First-principles data

Formula  Symmetry  System  Method  Remark  Result
O₃PbSn  Amm2  +1.5% biaxial strain in the (010) plane  DFT (PBE)  -  energy relative to the unstrained cell 4.115 meV/atom; mean in-plane stress, positive in tension 3.170 GPa
ReSiTa  Ima2  +1.5% biaxial strain in the (100) plane  PET-MAD-S 1.6 (machine-learned potential)  -  energy relative to the unstrained cell 5.692 meV/atom; mean in-plane stress, positive in tension 4.011 GPa
rhombohedral perovskite AlBiO₃  -  +1.2% uniaxial strain along [0001]  DFT (PBEsol)  -  energy relative to the unstrained cell 0.954 meV/atom; uniaxial stress, positive in tension 2.490 GPa
BiSbTe₃  R3m  +1.5% shear strain between [11-20] and [1-100]  HSE03  doubtful: it includes the strain energy of another functional's geometry  energy relative to the unstrained cell 0.781 meV/atom
Sn2Si3C4Ge  Cm  +2% biaxial strain in the (001) plane  SevenNet-l3i5 (machine-learned potential)  -  energy relative to the unstrained cell 9.404 meV/atom; mean in-plane stress, positive in tension 4.967 GPa
AsBrW  -  2D form, +2% biaxial strain in its plane  PET-OMAD-S (machine-learned potential)  -  energy relative to the unstrained cell 7.718 meV/atom; mean in-plane stress, positive in tension 1.960 N/m
C₃Si₇  R3m  +1.5% biaxial strain in the (0001) plane, other dimensions held  MEAM (force field)  -  energy relative to the unstrained cell 5.637 meV/atom; mean in-plane stress, positive in tension 4.243 GPa
orthorhombic CsPbBr3  Pnma  +2% uniaxial strain along [100], other dimensions held  MACE-MPA-0+D3(BJ) (machine-learned potential)  -  energy relative to the unstrained cell 0.857 meV/atom; uniaxial stress, positive in tension 0.348 GPa
BaO₆PbZr₂  Pmm2  +4.5% shear strain between [001] and [100]  MACE-MPA-0 (machine-learned potential)  -  energy relative to the unstrained cell 5.068 meV/atom; shear stress 2.391 GPa
Bi₂SbSe₃  P3m1  +2% biaxial strain in the (0001) plane  PET-OMAD-S+D3(BJ) (machine-learned potential)  -  energy relative to the unstrained cell 3.019 meV/atom; mean in-plane stress, positive in tension 0.931 GPa
Pb₆SeTe₅  P3̄m1  +2% uniaxial strain along [11-20], other dimensions held  GFN1-xTB (tight binding)  -  energy relative to the unstrained cell 5.925 meV/atom; uniaxial stress, positive in tension 3.177 GPa
F₆LiMnV  P4₂nm  -2.25% biaxial strain in the (110) plane  PET-OMat-S (machine-learned potential)  -  energy relative to the unstrained cell 6.237 meV/atom; mean in-plane stress, positive in tension -3.800 GPa
KLaO₄Ti  P4/nmm  -2% biaxial strain in the (001) plane  DFT (PBEsol)  -  energy relative to the unstrained cell 6.310 meV/atom; mean in-plane stress, positive in tension -3.518 GPa
Al₂GaInO₆  R3  +2% biaxial strain in the (0001) plane  DFT (PBE)  -  energy relative to the unstrained cell 10.65 meV/atom; mean in-plane stress, positive in tension 8.592 GPa
SnSe  -  sheet, +4.5% biaxial strain in its plane  DFT (PBE)  -  energy relative to the unstrained cell 23.23 meV/atom; mean in-plane stress, positive in tension 1.463 N/m
Si₃Sn  Pmma  +4.5% uniaxial strain along [010], other dimensions held  GFN1-xTB (tight binding)  -  energy relative to the unstrained cell 17.47 meV/atom; uniaxial stress, positive in tension 4.727 GPa
BiGe₂SbTe₅  Cm  +2% biaxial strain in the (010) plane  DFT (PBE)  -  energy relative to the unstrained cell 3.944 meV/atom; mean in-plane stress, positive in tension 0.877 GPa
CaO₃Zr  P3m1  +2% biaxial strain in the (0001) plane  DFT (LDA)  -  energy relative to the unstrained cell 9.039 meV/atom; mean in-plane stress, positive in tension 6.027 GPa
O₈Sn₃Zn₂  P6₃mc  -1% biaxial strain in the (0001) plane  DFT (PBEsol)  -  energy relative to the unstrained cell 2.609 meV/atom; mean in-plane stress, positive in tension -3.241 GPa
CFKO₃Sr  P6̄m2  +3% uniaxial strain along [0001]  CHGNet 0.3.0 (machine-learned potential)  -  energy relative to the unstrained cell 3.276 meV/atom; uniaxial stress, positive in tension 2.018 GPa
VSe  Cmcm  +1.5% shear strain between [010] and [001]  SevenNet-l3i5 (machine-learned potential)  doubtful: it relaxed to a cell whose proportions differ from the given one's by over 8%  energy relative to the unstrained cell 0.793 meV/atom; shear stress 0.949 GPa
AgCl₅Li₄  R3̄m  +2% uniaxial strain along [11-20]  DFT (PBE)  -  energy relative to the unstrained cell 0.783 meV/atom; uniaxial stress, positive in tension 0.779 GPa
Sr3Ru2SnO9  Cmmm  +1.5% biaxial strain in the (001) plane, other dimensions held  DFT (PBE)  doubtful  energy relative to the unstrained cell 6.506 meV/atom
GaInO₄Zn  R3m  -2.4% uniaxial strain along [0001]  DFT (PBEsol)  -  energy relative to the unstrained cell 3.848 meV/atom; uniaxial stress, positive in tension -4.176 GPa